* amorphous In-Ga-Zn oxide (In:Ga:Zn = 1:3:6), Zn atom (neighbours O at 1.95, 1.96 and 2.20 Å; H at 1.56 Å; nearest metal Zn at 2.73 Å; 1.56 Å from the defect) at an O vacancy holding one H (charge 0; as H on metal; the missing O was bonded to 1 Ga and 3 Zn; nearest metals Zn at 1.5 Å, Zn at 1.9 Å, Zn at 2.3 Å, Ga at 2.5 Å and In at 3.6 Å): HSE06 on r2SCAN geometries (remark: a learned potential made the glass; it may ionize in a larger cell; this form is never the stable one in HSE06) s-projected atomic spin population (PAW sphere) 0.016 electrons, atomic p spin population (PAW sphere) 0.011 electrons, d contribution to the atomic spin moment inside the PAW sphere 0.002 electrons
* low-density amorphous structure of InGaZnO4 at 4.75 grams per cubic centimetre, In atom (neighbours O at 2.02, 2.11, 2.16 and 2.30 Å; H at 2.37 Å; nearest metal Zn at 2.80 Å; 2.32 Å from the defect) at an O vacancy holding one H (charge 0; as H on metal; the missing O was bonded to 3 In; nearest metals In at 2.2 Å, In at 2.3 Å, In at 2.4 Å, Zn at 3.2 Å and In at 3.7 Å): HSE06 on r2SCAN geometries (remark: a learned potential made the glass; it may ionize in a larger cell; this form is never the stable one in HSE06) s-projected atomic spin population (PAW sphere) 0.021 electrons, atomic p spin population (PAW sphere) 0.024 electrons, d contribution to the atomic spin moment inside the PAW sphere 0.017 electrons